DFT results

r2SCAN predicts that BaInF5 (Pmc21) has a Ba 5p PDOS per atom integrated over occupied states of 5.9, a DOS-weighted average of E − E_VBM over occupied Ba 5p states of -8.70 eV, an In 5s PDOS per atom integrated over occupied states of 0.4, a DOS-weighted average of E − E_VBM over occupied In 5s states of -4.53 eV, an In 5p PDOS per atom integrated over occupied states of 0.5 and a DOS-weighted average of E − E_VBM over occupied In 5p states of -2.98 eV. r2SCAN predicts that AgCu₂PS₄ (Pmn2₁, No. 31) has a DOS-weighted average of E − E_VBM over occupied S 3p states of -4.30 eV. r2SCAN gives LuOsO₄ (P-1, No. 2) an energy above the convex hull of 0.0 meV per atom, a cohesive energy of 6.27 eV per atom, a ρ of 10.07 g/cm³ and a spin-orbit-corrected formation energy per atom of -2.307 eV per atom. r2SCAN gives Cu6GaSi (P-6m2) a ΔH_f of -0.08 eV per atom. r2SCAN+U gives Pb8Fe3F24 (P-1) a mean Pb Bader volume of 20.4 Å³, a mean Fe Bader volume of 8.0 Å³ and a mean F Bader volume of 13.4 Å³. r2SCAN predicts that SrAuScSe3 (P21/m) has an average volume per atom of 24.2 Å³ per atom. r2SCAN gives TiIr (Pm-3m) a density of states at the Fermi level with spin-orbit coupling of 1.03 per eV per atom and a cohesive energy E_c including the spin-orbit interaction of 6.35 eV per atom. HSE06 gives Tl4Pm3YS8 (R-3m) (remark: 4f levels left out) a calculated E_gap with SO coupling of 2.12 eV. r2SCAN gives Mg₆Ir (Cmcm, No. 63) a first-neighbor distance r(Mg–Ir) of 2.68 Å. r2SCAN+rVV10 predicts that Tl₂InUS₄ (P2/m, No. 10) has a local magnetic moment on In of 0.03 μ_B and a local magnetic moment on U of 2.35 μ_B. r2SCAN gives Sr2TmBiO6 (R-3) (remark: 4f levels left out) a calculated band gap of 2.87 eV. r2SCAN predicts that Rh₂InSn (P4/mmm, No. 123) has an electric field gradient V_zz at Sn of -3.50 ×10²¹ V/m² and an electric field gradient asymmetry η at the tin nucleus of 0.00. r2SCAN+rVV10 predicts that TlHgSbS3 (P21/m) has an average volume per atom of 26.0 Å³ per atom. r2SCAN gives Mg₅InSn₃ (P6₃/mcm, No. 193) a ΔH_f of -0.09 eV per atom. HSE06 predicts that KSrZnF₆ (Imma, No. 74) has a calculated minimum direct band gap of 2.04 eV. r2SCAN predicts that VNi₄Ga (C2/m, No. 12) has an ε_1 at 633 nm of 5.3 and an imaginary relative permittivity (2nk) at 633 nm of 41. r2SCAN+U predicts that LaMnF₅ (C2/c, No. 15) has a mean net atomic charge of La from Bader analysis of 2.38 e, a mean net atomic charge of Mn from Bader analysis of 1.67 e and a mean net atomic charge of F from Bader analysis of -0.81 e. r2SCAN predicts that K₂S₂O₇ (C2/c, No. 15) has an effective mass of electrons of 0.59 m_e. r2SCAN predicts that MoZn₃ (Pm-3m, No. 221) has an imaginary part of the interband dielectric function at 3 eV of 20 and an imaginary part of the interband dielectric function at 5 eV of 18. r2SCAN gives YPdCuGe₂ (I-4m2, No. 119) an ω_p of 5.50 eV, an rms Fermi velocity ⟨v_F²⟩^(1/2) of 7.96 ×10⁵ m/s, a resistivity–mean free path product (ρλ) of 13.2 ×10⁻¹⁶ Ω m², an ω_p,min of 4.88 eV, a maximum plasma energy ħω_p of 6.56 eV and a product of resistivity and electron mean free path along the most favourable axis of 9.31 ×10⁻¹⁶ Ω m². r2SCAN+rVV10 predicts that C₄₂H₁₈F₈O₄ (P-1, No. 2) has an electron effective mass at 13° from the normal to the ac plane of 4.1 m_e, an electron effective mass at 18° from [101] of 7.0 m_e and an electron effective mass at 14° from [10−1] of 22 m_e. r2SCAN shifted to the HSE06 gap predicts that RhGeSe (P2₁, No. 4) has a n at 589 nm along the indicatrix axis 29° from the crystallographic c axis of 4.48, a refractive index along the b axis at 589 nm of 4.73 and a n (λ = 589 nm, E at 54° to a) of 5.26. r2SCAN predicts that marcasite-type CuSe₂ has an elastic modulus c44 of 29.5 GPa, an elastic modulus c55 of 17.0 GPa and an elastic modulus c66 of 43.8 GPa. r2SCAN gives LaAuZn11 (C2/m) a mean La Bader volume of 22.0 Å³, a mean Au Bader volume of 21.4 Å³ and a mean Zn Bader volume of 15.1 Å³. r2SCAN gives LaPdGeN (P4/nmm, No. 129) a first-neighbor distance r(Ge–N) of 1.89 Å, a first-neighbor distance r(La–N) of 2.37 Å and a first-neighbor distance r(Pd–Ge) of 2.48 Å. r2SCAN+rVV10 gives Ca4SnSe5 (C2/m) a ΔH_f of -1.94 eV per atom. r2SCAN predicts that TmScO₂Se (P2₁/m, No. 11) has an electron DOS effective mass of 1.4 m_e, an electron effective density of states (Nc) at 300 K of 4.1e+19 per cm³, an energy separation between the two lowest conduction bands of 0.00 eV, an effective hole mass of 0.74 m_e, a hole DOS effective mass of 1.9 m_e and an effective density of states in the valence band at 300 K of 6.7e+19 per cm³. r2SCAN predicts that Ti4Fe3Cu (P4/mmm) has a Ti 3d PDOS per atom integrated over occupied states of 2.9, an E_F-referenced center of mass of the occupied Ti 3d partial DOS of -2.01 eV, a Fe 3d PDOS per atom integrated over occupied states of 6.9, an E_F-referenced center of mass of the occupied Fe 3d partial DOS of -1.92 eV, a Cu 3d PDOS per atom integrated over occupied states of 9.6 and an E_F-referenced center of mass of the occupied Cu 3d partial DOS of -3.50 eV. r2SCAN gives Pt₃CuB (C2/m, No. 12) a bare Drude plasma energy of 5.48 eV, a smallest principal Drude plasma energy ħω_p of 5.05 eV, a lowest volume plasmon energy E_p of 20.87 eV, a LSPR quality factor −ε′/ε″ (λ = 633 nm) of 0.53, a total solar absorptance of an opaque surface of 34 % and a luminous transmittance of a 10 nm thick film of 30 %. r2SCAN gives Pd₆Au₅In (Cmmm, No. 65) a spectral reflectance R(λ) at 450 nm of 54 %, a spectral reflectance R(λ) at 550 nm of 60 %, a spectral reflectance R(λ) at 633 nm of 62 % and a spectral reflectance R(λ) at 650 nm of 63 %. r2SCAN+rVV10 predicts that C₈H₇Br₃N₂O₃ (P-1, No. 2) has a C 2p PDOS per atom integrated over occupied states of 2.4, a DOS-weighted average of E − E_VBM over occupied C 2p states of -5.77 eV, a H 1s PDOS per atom integrated over occupied states of 0.6, a DOS-weighted average of E − E_VBM over occupied H 1s states of -6.67 eV, an O 2p PDOS per atom integrated over occupied states of 4.6 and a DOS-weighted average of E − E_VBM over occupied O 2p states of -4.29 eV. r2SCAN predicts that Hf3Pt4 (R-3) has an imaginary part of the interband dielectric function at 0.5 eV of 74, an imaginary part of the interband dielectric function at 0.75 eV of 56, an imaginary part of the interband dielectric function at 1 eV of 40, an imaginary part of the interband dielectric function at 1.25 eV of 29, an imaginary part of the interband dielectric function at 1.5 eV of 25 and an imaginary part of the interband dielectric function at 2 eV of 20.